Simulation summary

r2SCAN meta-GGA run on B1 lithium hydride, substitutional Ni impurity at the Li site (Ni_{Li}), 12.5% Ni substitution finished: net spin moment of the cell = 1 μB, largest spin moment on one atom = 0.758 μB
DFT-LDA run on Mg₂LaTaO₆ in R3̄, No. 148, substitutional Ba impurity at the La site (Ba_{La}), 1/4 substitution finished: net spin moment of the cell = 1 μB, largest spin moment on one atom = 0.081 μB